DFT results

Ag2Cl8NaRh in P-1, no. 2 was studied in r2SCAN+rVV10, where its electron effective mass equals 5.30 m_e.